First-principles data

r2SCAN predicts that (Mg, Sn) co-doped layered hexagonal AlN with 4.17% Mg and 4.17% Sn on the cation sites, layers held flat (cell and ions relaxed to zero stress, single Al44Mg2Sn2N48 SQS cell) (remark: not checked against measurements) has a relative energy (wurtzite phase = 0) of 233.0 meV per formula unit.

optB88-vdW//r2SCAN+rVV10 predicts that the reaction O-H* + MoOCl4 → O-MoOCl3* + HCl on methylated amorphous SiO2 (a model of SiOCH), with 2.8 Si-CH3 and 1.4 OH per nm² (1.45 nm² cell) (remark: not checked against measurements; one patch of a glass that a learned potential made; the slab may have a lower form) has an E(adsorbed products) − E(separated reactants) of -0.59 eV, a net reaction energy with reactants and products at infinite separation of -0.36 eV and a product desorption energy of 0.22 eV.

RPBE ΔSCF on r2SCAN+rVV10 geometries predicts that a Cl atom (bonded to Hf, and to Ir of the surface; one of 3 alike) of intact adsorbed HfCl4 on clean Ir(111) (areal coverage of 0.98 per square nanometer) (remark: its lab check passed, but had no case like this) has a Cl 2p3/2 BE (vs. EF, one-point calibration to experiment) of 198.40 eV.

transition-state theory on ωB97M-V//PBE0-D3(BJ) gives the gas-phase reaction MoOCl3 + NH3 → MoOCl2(NH2) + HCl (remark: not checked against measurements; the barrier from the reactants' complex may be much higher) a log10 of the pseudo-first-order rate coefficient (s⁻¹) at 200 °C under 100 Pa of the co-reactant of -1.8, a log10 of the pseudo-first-order rate coefficient (s⁻¹) at 300 °C under 100 Pa of the co-reactant of -1.0 and a log10 of the pseudo-first-order rate coefficient (s⁻¹) at 400 °C under 100 Pa of the co-reactant of -0.4.